Q: What does r²SCAN+SOC give for electrons as charge carriers in MgZnO2 (space group #26)?
A: The Seebeck coefficient S at T = 900 K and doping concentration 1e+18 cm⁻³ is -485 μV/K, the Seebeck coefficient S at T = 900 K and doping concentration 1e+19 cm⁻³ is -290 μV/K and the Seebeck coefficient S at T = 900 K and doping concentration 1e+20 cm⁻³ is -120 μV/K.